We ran DFT (r2SCAN) on a dilute Sb solute in Hf5TaC4 in C2/m and found that its heat of solution of Sb on C's site is 3.40 eV, its heat of solution of Sb on C's site at saturation is 4.86 eV and its change of volume by one atom of Sb on C's site is 23.9 Å³.